DFT results

[r²SCAN] BaZnB₂O₅ [C2]: strongest Raman line = 396 cm-1, strongest Raman line percent of area = 16, strongest Raman line efficiency = 14 ×10⁻⁹ per cm per sr, total Raman efficiency = 92 ×10⁻⁹ per cm per sr, mean electronic permittivity = 2.88
[r²SCAN] TmNiBi [F-43m], at 300 K: cubic forces at classical thermal displacements percent of harmonic = 15, four phonon percent of heat carrying phonons scattering = 7, tunnelling percent of conductivity = 1